Simulation summary

CuPt-ordered GaInAs2 [R3m], (11-20) surface, 8.3 Å film by HSE06 hybrid DFT -> ionization potential 5.32 eV
Ge, (311)-oriented surface, 5.2 Å film with H-terminated surfaces by DFT (PBE) -> ionization potential 5.18 eV